{"compound": "CrCuPd3", "space_group": "#15", "method": "r²SCAN", "magnetic moment [μB per atom]": 0.00}
{"compound": "Ag2CrTe6V2", "space_group": "#12", "method": "r²SCAN+rVV10", "magnetic moment [μB per atom]": 0.60}
{"compound": "Cu2Li2PuS4", "space_group": "#12", "method": "r²SCAN", "magnetic moment [μB per atom]": 0.44}
{"compound": "MgZnPdF6", "space_group": "P-31c", "method": "r²SCAN", "magnetic moment [μB per atom]": 0.00}
{"compound": "CoO4Sc2", "space_group": "#227", "method": "r²SCAN+U", "magnetic moment [μB per atom]": 0.00}
{"compound": "Sc5Ni2Si", "space_group": "I4/mcm", "method": "r²SCAN", "magnetic moment [μB per atom]": 0.00}
{"compound": "F11Hf2Sr", "space_group": "#72", "method": "r²SCAN", "magnetic moment [μB per atom]": 0.07}
{"compound": "Ce2NaO6Ta", "space_group": "#14", "method": "r²SCAN+U", "magnetic moment [μB per atom]": 0.20}
{"compound": "LiMnCrTi3(PO4)6", "space_group": "R3", "method": "r²SCAN+U", "magnetic moment [μB per atom]": 0.06}
{"compound": "CrNi5Rh2", "space_group": "#55", "method": "r²SCAN", "magnetic moment [μB per atom]": 0.24}
{"compound": "kaliochalcite (Cu2H3KO10S2)", "method": "r²SCAN", "magnetic moment [μB per atom]": 0.00}
{"compound": "BiLaPd4", "space_group": "#216", "method": "r²SCAN", "magnetic moment [μB per atom]": 0.08}
{"compound": "CrPt6Sb", "space_group": "#123", "method": "r²SCAN", "magnetic moment [μB per atom]": 0.49}
{"compound": "BaU2N4", "space_group": "Fd-3m", "method": "r²SCAN", "magnetic moment [μB per atom]": 0.29}
{"compound": "Ag2CoF6", "space_group": "#14", "method": "r²SCAN+U", "magnetic moment [μB per atom]": 0.00}
{"compound": "Cu2FePt", "space_group": "#25", "method": "r²SCAN", "magnetic moment [μB per atom]": 0.00}
{"compound": "CdCr4MnSe8", "space_group": "#216", "method": "r²SCAN", "magnetic moment [μB per atom]": 1.21}
{"compound": "GaSc5Zn4", "space_group": "#123", "method": "r²SCAN", "magnetic moment [μB per atom]": 0.00}
{"compound": "NpO6ScZr", "space_group": "#102", "method": "r²SCAN", "magnetic moment [μB per atom]": 0.22}
{"compound": "C2MnS4Ta4", "space_group": "#10", "method": "r²SCAN", "magnetic moment [μB per atom]": 0.00}
{"compound": "Heusler Fe2GaTi", "method": "r²SCAN", "magnetic moment [μB per atom]": 0.92}
{"compound": "Sr3Mn2GaO9", "space_group": "P-3m1", "method": "r²SCAN+U", "magnetic moment [μB per atom]": 0.47}
{"compound": "C2CsNiO6", "space_group": "#15", "method": "r²SCAN+U", "magnetic moment [μB per atom]": 0.10}
{"compound": "NiPS4", "space_group": "#2", "method": "r²SCAN+rVV10", "magnetic moment [μB per atom]": 0.00}
{"compound": "CuF6HgK", "space_group": "#149", "method": "r²SCAN", "magnetic moment [μB per atom]": 0.22}
{"compound": "NbMo3Mn8", "space_group": "P3m1", "method": "r²SCAN", "magnetic moment [μB per atom]": 0.00}
{"compound": "O4TaTi", "space_group": "#7", "method": "r²SCAN+U", "magnetic moment [μB per atom]": 0.17}
{"compound": "Li2N2U", "space_group": "#164", "method": "r²SCAN", "magnetic moment [μB per atom]": 0.00}
{"compound": "C14H28MnN2O12S2", "space_group": "#2", "method": "r²SCAN+rVV10", "magnetic moment [μB per atom]": 0.08}
{"compound": "EuH5Mo", "space_group": "#11", "method": "r²SCAN", "magnetic moment [μB per atom]": 1.00}
{"compound": "Sc5Mg4Zn", "space_group": "P4/mmm", "method": "r²SCAN", "magnetic moment [μB per atom]": 0.03}
{"compound": "V11CrB8", "space_group": "P2/m", "method": "r²SCAN", "magnetic moment [μB per atom]": 0.00}